DFT results

gaseous CFBr⁻, doublet, anion of: bromofluoromethylene by ωB97X-D3(BJ) → ZPVE 0.097 eV
adsorbed layer of Si atoms on Al-terminated theta-CuAl₂(001), surface cell area 1.46 nm² by RPBE//rev-vdW-DF2 (remark: not checked against measurements) → mean reaction energy per adsorbate for forming the adlayer from SiH₄(g) and H₂(g), at 0.7 nm⁻² -0.34 eV, mean reaction energy per adsorbate for forming the adlayer from SiH₄(g) and H₂(g), at 2.7 nm⁻² -0.23 eV, mean reaction energy per adsorbate for forming the adlayer from SiH₄(g) and H₂(g), at 5.5 nm⁻² -0.03 eV, mean reaction energy per adsorbate for forming the adlayer from SiH₄(g) and H₂(g), at 8.2 nm⁻² 0.10 eV, mean reaction energy per adsorbate for forming the adlayer from SiH₄(g) and H₂(g), at 13.7 nm⁻² 0.22 eV, mean reaction energy per adsorbate for forming the adlayer from SiH₄(g) and H₂(g), at 19.2 nm⁻² 0.35 eV
short-circuited Pt(001)/BaTiO₃(001)/Pt(001) capacitor with a tetragonal P4mm film, 21 cation planes thick, ending in BaO, fcc Pt strained to fit the film, abrupt single-domain model by RPBE on r²SCAN+rVV10 geometries (remark: not checked against measurements) → out-of-plane electric field E_film (negative if opposed to the polarization P) 1.0 MV/cm
amorphous In-Ga oxide (In:Ga = 3:1), O atom (bonded to 4 In; 3.43 Å from the defect) at an O vacancy (charge +2; the missing O was bonded to 2 In and 1 Ga; nearest metals In at 2.5 Å, In at 2.6 Å, Ga at 2.9 Å, Ga at 3.1 Å and In at 3.5 Å) by LAK on r²SCAN geometries (remark: such values missed their lab check; a learned potential made the glass) → oxygen-17 quadrupolar coupling C_Q -3.50 MHz
C_N defect in a freestanding h-BN monolayer by dielectric-dependent range-separated hybrid r²SCAN → thermodynamically stable charge state with the Fermi level at mid-gap 0.00 e, upper end of the range of stable charges 1 e, most negative stable charge state -1 e
gaseous InH2Et, name: ethyldihydridoindium by binary-encounter-Bethe (BEB) theory on Hartree-Fock orbitals with an ωB97M-V threshold (remark: not checked against measurements) → Maxwellian electron-impact ionization rate coefficient at Te = 2 eV 3.3e-16 m³/s, Maxwellian electron-impact ionization rate coefficient at Te = 3 eV 2.5e-15 m³/s, Maxwellian electron-impact ionization rate coefficient at Te = 5 eV 1.5e-14 m³/s, Maxwellian electron-impact ionization rate coefficient at Te = 10 eV 7.6e-14 m³/s
underdense amorphous InGaZnO₄ of density 4.75 g/cm³, In atom (bonded to 5 O at 2.08 to 2.44 Å), melt-quench model no. 5, without defects by HSE06 on r²SCAN geometries (remark: such values missed their lab check, which had only other elements; a learned potential made the glass) → ¹¹⁵In quadrupolar coupling constant C_Q -356 MHz
amorphous indium zinc oxide with an atomic In:Zn ratio of 1:2, H that isn't a hydroxyl's at interstitial H (charge 0; with a neutral H atom or a hole on O) by r²SCAN (remark: a learned potential made the glass; such forms are almost never the stable ones; some sites aren't minima in HSE06; most sites ionize in HSE06) → mean value of the isotropic ¹H hyperfine parameter over 12 sites 666 MHz, isotropic part of the hydrogen-1 hyperfine tensor (lowest of 12 sites) 311 MHz, A_iso(¹H) (maximum of 12 sites) 1184 MHz, 1σ width of the distribution of ¹H isotropic hyperfine couplings over 12 sites 210 MHz, isotropic ¹H hyperfine coupling (mean over the 4 sites where it's bonded to 1 In and 1 Zn) 676 MHz, isotropic ¹H hyperfine coupling (mean over the 4 sites where it's bonded to 2 Zn) 500 MHz
gaseous HNEtMe, name: ethylmethylamine by PBE0-D3(BJ)//ωB97X-D3(BJ) → vertical ionization energy 8.63 eV, adiabatic ionization potential 7.89 eV
free-standing HfO₂ slab (parent phase: monoclinic P21/c, orientation: (1̄11), cation layers: 6), unpassivated, 44 Å² cell containing 1 Ca_Hf and 1 oxygen vacancy, dopants in the second cation layer from the surface by r²SCAN+rVV10 (remark: not checked against measurements; the k-mesh can miss a band edge) → ionisation energy I for the face near the dopant sites 6.43 eV, VBM depth below the far-side vacuum level 6.84 eV, electron affinity of the surface near the dopants 2.38 eV, χ (surface far from the dopants) 2.79 eV, computed electronic band gap (counting any surface states) 4.05 eV
electron-impact ion-pair formation from gas-phase S₂F₂ giving SSF⁺ and F⁻, parent molecule: disulfur difluoride by ωB97M-V//ωB97X-D3(BJ) (remark: not checked against measurements) → 0 K thermochemical threshold energy 9.07 eV
the aqueous equilibrium [Co(NH3)4(H2O)2]³⁺ ⇌ [Co(NH3)4(OH)(H2O)]²⁺ + H⁺ by ωB97M-V/SMD//B3LYP-D4 with no outer waters and a literature proton hydration energy (remark: this method missed its lab check; the method's mean absolute error on like measurements is 4.1 log units) → pK_a at 25 °C -0.1, standard free energy of reaction (ΔG°_r, 25 °C) -0.6 kJ/mol
the gas-phase reaction TeCl(SMe) → TeCl + SMe by a collision-limit estimate on r²SCAN-D4//PBE0-D3(BJ) (remark: not checked against measurements; spin-orbit coupling is treated only roughly) → upper bound on log10(k∞/s⁻¹) at 200 °C -6.5, upper bound on log10(k∞/s⁻¹) at 300 °C -2.4, upper bound on log10(k∞/s⁻¹) at 400 °C 0.5
OH-terminated amorphous HfO₂ (6.7 OH nm⁻²), reaction O-H* + Hf(OtBu)4 → O-Hf(OtBu)3* + tBuOH (Hf(OtBu)4 = tetrakis(tert-butoxo)hafnium) at a full inhibitor layer of butanethiol (bound by BuSH + OH* → C4H9S* + H2O; 3.3 per nm²), less one molecule per cell,, surface cell area 1.19 nm², p = 10 Pa by transition-state theory on rev-vdW-DF2//r²SCAN+rVV10 (remark: not checked against measurements; an unconfirmed saddle; crowded by its periodic images; one patch of a glass that a learned potential made; with estimated vibrations) → activation energy for reaction out of the adsorbed state from the Arrhenius equation at 250 °C 0.40 eV, log10 of the rate constant from the adsorbed state in s⁻¹ at 250 °C 6.5
one Kr atom on free-standing graphene with a ten-atom hole (two fused rings) whose 8 rim atoms each carry one H by rev-vdW-DF2 on r²SCAN+rVV10 geometries (remark: r2SCAN+rVV10 missed its lab check on the few such cases measured) → E(physisorbed system) − E(clean surface) − E(free adsorbate) -0.129 eV
acetylacetone (enol) adsorbed on amorphous Al2O3 with 7.2 OH per nm², adsorbed as the whole molecule, 0.90 per square nanometre by r²SCAN+rVV10 (remark: one small patch, and a learned potential made the glass; the surface is metastable, as it has a lower form) → net atoms-in-molecules (Bader) charge on the adsorbate -0.01 e, adsorption-induced vacuum level shift -0.79 eV
reaction SiHF₃(a) → SiHF₂(a) + F(a) on PtSi(011), Si termination, b < a < c axis convention by RPBE//rev-vdW-DF2 (remark: not checked against measurements) → surface reaction energy ΔE, each adsorbate in its own cell -0.92 eV
breakup of adsorbed SiI₃N(C(CH₃)(NCH(CH₃)₂))(CH(CH₃)₂) into surface-bound iPr-amd and SiI₃ fragments on the Ni-terminated δ-Ni₂Si(100) slab (bulk axes b < a < c), iPr-amd: N,N'-diisopropylacetamidinate by optB88-vdW//rev-vdW-DF2 (remark: the same calculation in rev-vdW-DF2 missed its lab check; a lower, chelated state may have been missed; the path may rise further; only an estimate, as no saddle converged; further bonds break past the saddle) → Ea from the adsorbed reactant 0.06 eV
gaseous TaI5, name: tantalum pentaiodide by ωB97M-V//ωB97X-D3(BJ) → cation energy change on optimisation from the neutral molecule's geometry (cation isomerises) -0.76 eV, ΔE_relax (anion, neutral geometry → anion geometry) -0.26 eV
RhF₄ adsorbed on the Al/Rh termination of RhAl(110) by detailed balance with unit sticking on optB88-vdW//rev-vdW-DF2 (remark: the same calculation in rev-vdW-DF2 missed its lab check on binding energies) → log10 of the desorption rate constant in s⁻¹ at 200 °C -53.9, log10 of the desorption rate constant in s⁻¹ at 300 °C -41.4, log10 of the desorption rate constant in s⁻¹ at 400 °C -32.5
vacancy-compensated Er-doped HfO₂ (monoclinic, P21/c) with 18.8% Er on cation sites and 4.69% vacancies on O sites, stress-free, Hf₂₆Er₆O₆₁ SQS supercell, one configuration by r²SCAN+rVV10 → ⟨ε^S⟩, static relative permittivity 16.5, smallest principal component of the clamped static dielectric tensor 14.7, second-largest principal static permittivity at constant strain 17.0, highest principal component of the static clamped-strain permittivity 17.9
dehydrated a-SiO₂ with 1.4 free OH groups per nm² and strained, exposed Si atoms, band of the symmetric Hf-Cl stretch of Cl bonded to Hf (one mode per cell) at the reacting site after the step O-H* + HfCl4 → O-HfCl3* + HCl, cell area 1.5 nm² by GGA-PBEsol (remark: not checked against measurements; one small patch, and a learned potential made the glass; the product may have lower forms) → IR intensity per cell with the field normal to the surface 2.1 km/mol
bare W(110), MoCl5 adsorbed on a full inhibitor layer of hexafluoroacetylacetone (enol) (bound by Hhfac → C5HO2F6* + ½ H2; 2.0 per nm²), 1.48 nm² cell by optB88-vdW//r²SCAN+rVV10 (remark: not checked against measurements) → energy change on adsorption of the intact molecule (negative if bound) -2.26 eV
film of Al₂O₃ on SiO₂-covered Si(001), O atom (bonded to 1 Si at 1.59 Å and 1 Al at 1.71 Å with an angle of 114°; 2.2 Å into the amorphous SiO2 from the SiO2/Al2O3 interface nearest the channel's lower face) in a stack by HSE (remark: one small model of the interface) → q_IAO(O) in the ground state -0.94 e
*CH₃CHNCH₃ → *CH₃CNCH₃ + *H over Cu(111) by rev-vdW-DF2 (remark: not checked against measurements) → surface reaction energy ΔE, each adsorbate in its own cell 0.34 eV
amorphous indium zinc oxide with an atomic In:Zn ratio of 1:3, O atom (bonded to 2 In and 2 Zn; 2.75 Å from the defect) at an O vacancy holding one H (charge -1; as H on metal; the missing O was bonded to 4 Zn; nearest metals Zn at 1.3 Å, Zn at 1.7 Å, Zn at 1.7 Å, Zn at 2.8 Å and In at 3.3 Å) by LAK on r²SCAN geometries (remark: such values missed their lab check; a learned potential made the glass; it may ionize in a larger cell; metals trap two of the electrons, and in HSE06 such forms are almost never as stable as charge +1; includes a lasting rearrangement of the glass) → oxygen-17 quadrupolar coupling C_Q -1.73 MHz
tetragonal BaTiO₃, nickel interstitial (Niᵢ) by DD-RSH-CAM (remark: the perfect host is probably unstable at 0 K) → shortest Ni–O separation, defect charge +4 1.77 Å, shortest Ni–O separation, defect charge +3 1.78 Å, shortest Ni–O separation, defect charge +2 1.86 Å, shortest Ni–O separation, defect charge +1 2.00 Å, shortest Ni–O separation, defect charge 0 2.00 Å
orthorhombic ScPt₂Si (Cmcm), r2SCAN-relaxed structure, a < c < b by r²SCAN + Boltzmann transport with a constant mean free path (remark: this method missed its lab check; a component's sign depends on the scattering that is assumed; the bands' parts of the mean Hall coefficient nearly cancel, so unequal scattering could change even its sign; so anisotropic that a polycrystal's value can lie far from the mean) → ordinary RH (B ∥ a, B → 0, 295 K) -4.92 ×10⁻¹⁰ m³/C, ordinary Hall coefficient for B ∥ b and ωcτ ≪ 1 at 295 K (RH < 0 for electrons) 2.73 ×10⁻¹⁰ m³/C, ordinary part of the weak-field Hall coefficient at 295 K for H//c (RH < 0 if electron-like) 3.10 ×10⁻¹⁰ m³/C, low-field ordinary Hall constant at 295 K, averaged over field directions (positive if hole-like) 0.303 ×10⁻¹⁰ m³/C
monoclinic Pt₅P₂ (C2/c), r2SCAN-relaxed structure, b < c < a by r²SCAN with spin–orbit coupling + Boltzmann transport with a constant mean free path (remark: the same calculation in r2SCAN missed its lab check; a component's sign depends on the scattering that is assumed) → low-field ordinary Hall constant at 295 K, averaged over field directions (positive if hole-like) 1.23 ×10⁻¹⁰ m³/C
gas-phase dissociative electron attachment e⁻ + Ru(chd)(CO) → Ru(chd)⁻ + CO, chd: 1,3-cyclohexadiene by PBE0-D3(BJ)//ωB97X-D3(BJ) (remark: not checked against measurements) → 0 K thermochemical threshold energy 2.06 eV
Os₂Al₃-type Ru₂Al₃(110) with a thin melt-quenched TiN cap, layer loading 44 atoms per square nanometre, mean of 2 model structures, 155 Å² cell in plane by LAK + Boltzmann transport (remark: the same calculation in r2SCAN missed its lab check on pure metals; a learned potential made the layer; so thin a layer can crystallize, which makes the result depend on the cell) → fraction of drift momentum lost in surface scattering, 1 - p (0 if specular) 0.791, surface-scattering contribution to the resistivity–thickness product per surface, thick-film limit, averaged over current directions 40.55 μΩ cm nm, Δρ·d per surface, thick-film limit, I ∥ [11̄0] 23.96 μΩ cm nm, Δρ·d per surface, thick-film limit, I ∥ [001] 57.12 μΩ cm nm
aqueous conversion of [WO2Cl2(OH)(H2O)]⁻ (distorted octahedral, singlet) to [WO2Cl2(OH)]⁻ (square pyramidal, singlet), stoichiometry completed with H₂O(l) by r²SCAN-D4/SMD//B3LYP-D4 with no outer waters (remark: not checked against measurements) → standard Gibbs energy difference (products − reactants) at 25 °C 6.6 kJ/mol